DFT results

Calculations on FeLi$_2$Br$_4$ (Cmmm) with r2SCAN+U yield a ΔE to next VB (same spin) of 0.04 eV. Calculations on C$_{26}$H$_{34}$Ag$_2$N$_{10}$O$_6$ (P$\bar{1}$) with r2SCAN+rVV10 yield a shear modulus μ of 7.5 GPa, an elastic modulus (E) of 19.8 GPa, a Poisson's ratio ν of 0.32, a calculated density of 1.90 g cm⁻³, a bulk modulus under hydrostatic loading of 14.0 GPa and a universal anisotropy factor A$_U$ of 6.4.